First-principles data

## bare β-Si3N4(0001), reacted SiH2(NEt2)2 (split into C8H21N2Si (on N and Si) and H (on Si)), coverage 0.67 per nm²
r2SCAN on r2SCAN+rVV10 geometries results
remark: the surface is metastable, as it has a lower form; other products may be lower
shift of the vacuum level by the adsorbate (relative to the adsorbate-free surface): -1.51 eV

## hydroxylated monoclinic ZrO2(-111), with 4.5 bridging OH per nm², band of the O-H stretch of hydrogen-bonded OH bonded to two Zr (one mode per cell) at the reacting site before the step O-HfCl3* + H2O → O-HfCl2(OH)* + HCl (earlier: HfCl4 binds at O-H and loses Cl as HCl), 1.3 nm² cell
r2SCAN+rVV10 results
mean length of the stretching bonds: 0.969 Å
Cartesian force constant between the bond's two atoms (along the bond): 45.0 eV/Å²
hydrogen-bond length from H to Cl: 2.19 Å

## amorphous indium gallium zinc oxide with an atomic ratio of In:Ga:Zn = 2:3:1, O atom (bonded to 2 Ga and 1 Zn; 3.13 Å from the defect) at interstitial H (charge -1; as a hydroxyl; nearest metals Zn at 2.3 Å, Ga at 2.5 Å, In at 2.7 Å, In at 3.0 Å and Ga at 3.1 Å)
r²SCAN results
remark: not checked against measurements; a learned potential made the glass; it may ionize in a larger cell; metals trap two of the electrons, and in HSE06 such forms are almost never as stable as charge +1; includes a lasting rearrangement of the glass; without the cell's charged background, about 0.2 eV higher per unit of positive charge; with the core hole its sign may differ
initial-state O 1s binding-energy shift (relative to its element's mean in the defect-free film): -0.23 eV
initial-state O 1s binding-energy shift (relative to the same atom without the defect): -0.06 eV

## wurtzite GaN (P63mc), As on N's site next to F on N's site, net spin 0 μB at charge +2 and 1 μB at charge +1, in a metastable form at charge +2
HSE results
remark: one charge is never the lowest (negative U); from an extrapolated curve; such values missed their lab check
relaxation energy (charge +1, from the geometry of charge +2): 1.28 eV
Huang Rhys factor (charge +1, from the geometry of charge +2): 45

## Ti at the coincidence interface of Mo(110) with two sheets of graphene, lowest-energy site, 1 solute per 1.12 nm², 16:22 surface-cell match, 6.2° rotation, graphene strained -0.1% and -2.6%
r2SCAN+rVV10 results
remark: an idealized interface, with no sites tried inside the graphene
shortest Ti-C distance from the solute: 2.42 Å
shortest Ti-Mo distance from the solute: 2.78 Å
Bader charge of the Ti solute: 1.19 e
Hirshfeld magnetic moment of the Ti solute: 0.00 μB
Voronoi volume of the Ti solute: 15.7 Å³

## monoclinic HfO2 (P21/c), interstitial Ta, charge +3, atom: Hf with 7 O at 2.03 to 2.33 Å and 1 Ta at 2.52 Å, 2.5 Å from the defect
PBEsol ΔSCF on r2SCAN geometries results
remark: such values missed their lab check, which had only other elements; the ground state's spin is unsure; the frozen core may make Hf's shifts 10 to 20% too large; less sure, as charge may have moved towards the hole
core-level Hf 4f binding-energy shift (relative to the perfect crystal): -0.68 eV

## clean In2O3(111), bixbyite (D5_3) structure, ligand transfer O* + COF2 → O-COF* + F*, which hands F to a top In atom (originally bonded to 5 O), in-plane supercell area: 1.78 nm2
RPBE//r2SCAN+rVV10 results
remark: not checked against measurements; a barrierless path may exist; a higher saddle may lie on the way; the saddle covers only a later part of the step
activation barrier (from the adsorbed state): 0.02 eV
transition-state energy (relative to the separated reactants): -0.20 eV

## the second transition state in the aqueous cleavage of the Si-As bond of SiH2(OH)-AsH2 (a cluster model of arsenic-doped silicon) by HF2⁻ with NH4⁺, 3 further explicit waters, etchant at 1 mol/L, its parts already together, associative path; at this point: Si-As breaks and H transfer
B3LYP-D4/C-PCM results
Si-As distance (bond to the leaving group): 2.848 Å
magnitude of the imaginary frequency: 427 cm-1

## the reaction SiI3N(C(CH3)(NCH(CH3)2))(CH(CH3)2)* → SiI2N(C(CH3)(NCH(CH3)2))(CH(CH3)2)* + I* on Ni/Si-terminated NiSi(010) (axes b < a < c)
harmonic transition-state theory on rev-vdW-DF2 results
remark: this method missed its lab check on barriers; the surface itself rearranges
log10 of the backward rate constant in s⁻¹ (300 °C, per site at unit coverages): -8.6
log10 of the reaction probability per collision from the gas (300 °C): -0.9

## tetragonal SrTiO3 (I4/mcm), Mo on Ti's site, charge 0, spin 1, about C4h symmetry, nucleus: Mo with 6 O at 1.96 to 2.02 Å, part of the defect and with the most spin
r2SCAN on HSE06 geometries results
remark: transition-metal guests' couplings missed their lab check; some of the distortion may be the host's own; the orbital term is left out, and may be large
isotropic ⁹⁵Mo hyperfine coupling a: 67.3 MHz
axial ⁹⁵Mo hyperfine coupling b (A∥ = a + 2b): -11.3 MHz

## amorphous In-Ga-Zn oxide (In:Ga:Zn = 3:1:1), O atom (bonded to 2 In and 1 Ga; 3.10 Å from the defect) at interstitial H (charge -1; as a hydroxyl; nearest metals Ga at 2.5 Å, In at 2.7 Å, Ga at 2.7 Å, In at 2.9 Å and Ga at 3.1 Å)
r²SCAN results
remark: not checked against measurements; a learned potential made the glass; it may ionize in a larger cell; metals trap two of the electrons, and in HSE06 such forms are almost never as stable as charge +1; includes a lasting rearrangement of the glass; without the cell's charged background, about 0.2 eV higher per unit of positive charge; with the core hole its sign may differ
initial-state O 1s binding-energy shift (relative to its element's mean in the defect-free film): -0.38 eV
initial-state O 1s binding-energy shift (relative to the same atom without the defect): -0.20 eV

## Mo2C (Pbcn), B trapped at a vacancy of Mo, B next to 1 C and 4 Mo
r²SCAN results
remark: not checked against measurements
binding energy of interstitial B to the vacancy (positive if they attract, without zero-point energy): 0.85 eV
binding energy of interstitial B to the vacancy (positive if they attract, with zero-point energy): 0.87 eV

## As vacancy near the interface of In0.5Al0.5As strained in-plane to the In0.5Ga0.5As(001) lattice, at a depth of 2.2 Å in the In0.5Al0.5As from interface 1, with 2 Al + 2 In as nearest neighbors
HSE results
remark: one site in one model; one charge is only metastable; the defect moves or rebonds away from this site; not converged with the cell's size; this method missed its lab check; includes rebonding
mass-weighted displacement ΔQ between the charge states (-1/-3): 18.7 amu^½ Å

## (101) face of α-cristobalite (SiO2) bearing 4.9 single silanols (≡Si–OH) per square nanometre, reaction O-AlCl2* + H2O2 → O-AlCl(OOH)* + HCl (co-reactant's ligand exchange; following O-H* + AlCl3 → O-AlCl2* + HCl; the grafted Al is bonded to one O and one OH of the surface), computational cell spanning 1.63 nm^2
r2SCAN+rVV10 results
H-Cl distance at the transition state (a bond that the reaction forms): 1.79 Å
Al-O distance at the transition state (a bond that the reaction forms): 1.87 Å
O-H distance at the transition state (a bond that the reaction breaks): 1.04 Å
Al-Cl distance at the transition state (a bond that the reaction breaks): 2.94 Å

## F-43m 3C-SiC with 1.56% S occupancy of the Si site (7.6×10²⁰ cm⁻³), neutral dopant in a -43m configuration, repeated periodically, cell clamped at the dopant-free r2SCAN lattice, SO coupling ignored
r²SCAN results
remark: the same calculation in HSE06 missed its lab check; another form is close in energy, and other methods may prefer it
Fermi level above the valence band edge: 2.227 eV
optical effective mass of the electrons: 0.396 m_e
unscreened plasma energy: 2.30 eV

## 3C-SiC (F-43m), interstitial Si, net spin 1 μB at charge +1 and 0 μB at charge 0
HSE results
remark: one charge is never the lowest (negative U); from an extrapolated curve; such barriers missed their lab check, and real ones can be far lower
classical capture barrier from the configuration-coordinate curves (hole capture at charge 0): 1.51 eV

## wet-chemical Ge-Si bond oxidation in SiGe (GeH(SiH3)2-SiH3 cluster) by aqueous H2O2 containing HF, microsolvated with 3 more H2O, 1 mol/L etchant, pre-formed etchant complex, alternative route, oxidation in a single step
LC-ωPBE-D3(BJ)/SMD//B3LYP-D4 results
remark: this method missed its lab check; ωB97M-V's barriers for Ge and SiGe are far above those from measured etch rates
Gibbs energy barrier at 25 °C (largest rise from the reactants or any minimum reached first): 151.6 kJ/mol

## RuTi (Pm-3m), Ge diffusion via vacancies, at a Ti lattice site with a paired Ti vacancy, rich limits bounded by the pure elements or by spontaneously forming vacancies, no competing compounds included
RPBE on r2SCAN geometries results
remark: the same calculation in r2SCAN missed its lab check; an upper bound; diffusion in real samples may be far faster
activation energy of diffusion with equilibrium vacancies (Ru-rich): 4.39 eV
activation energy of diffusion with equilibrium vacancies (Ti-rich): 5.87 eV

## amorphous gallium-zinc oxide (5:1 Ga:Zn), mean spectrum of 8 random O atoms, defect-free, melt-quenched sample 2, broadened by 1 eV, energy scale aligned to the experimental peak of ZnO
LAK with a full core hole on r2SCAN geometries results
remark: such values missed their lab check; a learned potential made the glass
onset of the O K-edge absorption (where the cross-section reaches 0.25 Mb): 532.62 eV
centroid of the O K-edge absorption (over 528 to 548 eV): 538.81 eV
peak energy of the O K-edge absorption (the only peak): 534.6 eV

## Ru (P6_3/mmc), free-standing (10-10) slab, 1.17 nm thick,, atomic layers: 10, termination: Ru on both faces, cut 0.78 Å above the adjacent layer, top-face adsorbate: ordered H, 8.7 at./nm², temperature: 300 K, transport direction: [0001]
r²SCAN results
remark: not checked against measurements; magnetic here, unlike the bulk, perhaps spuriously; functionals differ widely on its moments
ballistic conductance per width (Fermi level shifted by -0.2 eV): 14.4 G₀/nm
ballistic conductance per width (Fermi level shifted by -0.1 eV): 14.9 G₀/nm
ballistic conductance per width (Fermi level shifted by +0.1 eV): 13.6 G₀/nm
ballistic conductance per width (Fermi level shifted by +0.2 eV): 14.5 G₀/nm

## reaction Co(iPr-amd)2(g) + 2 SiH4(g) → CoSi2(s) + 6 C2H4(g) + 4 HCN(g) + 7 H2(g), iPr-amd: N,N'-diisopropylacetamidinate
ωB97M-V with measured sublimation enthalpies and rev-vdW-DF2's formation energy of the solid results
remark: this method missed its lab check
reaction enthalpy at 298 K: 8.78 eV

## amorphous InGaZnO4 with 6.9 OH per nm², band of the Ga-O stretch of O bonded to Ga and Si (one mode per cell) at the reacting site after the step O-SiH2(NEt2)* + H2O → O-SiH2(OH)* + HNEt2 (earlier: SiH2(NEt2)2 binds at O-H and loses NEt2 as HNEt2), 1.2 nm² cell
r2SCAN+rVV10 results
remark: one small patch, and a learned potential made the glass; the product may have lower forms
mean length of the stretching bonds: 1.797 Å
Cartesian force constant between the bond's two atoms (along the bond): 17.3 eV/Å²
share of the named motion in the band: 60 %

## ordered Hf0.5Zr0.5O2 (Pc), Ga(Hf)-Y(Hf) complex, polar orthorhombic phase, Hf and Zr in alternate (001) planes, charge -1, spin 1/2, about C1 symmetry, nucleus: Hf with 7 O at 2.05 to 2.24 Å, 3.64 Å from the atom with the most spin
PBEsol on HSE06 geometries results
remark: a lower, rearranged state exists; the isotropic part lacks core polarization
isotropic ¹⁷⁷Hf hyperfine coupling a: -10.1 MHz
axial ¹⁷⁷Hf hyperfine coupling b (A∥ = a + 2b): 0.18 MHz

## Cl–H bond scission in adsorbed HCl on Rh(211) with a Cl precoverage of 5.6 × 10^14 cm⁻², periodic surface cell of 1.07 square nanometres
rev-vdW-DF2 results
Cl-H distance in the transition state (breaking bond): 1.53 Å
magnitude of the transition state's imaginary frequency (rigid slab): 561 cm-1
net Bader charge on the adsorbate in the transition state: -0.09 e
zero-point correction to the forward barrier: -0.12 eV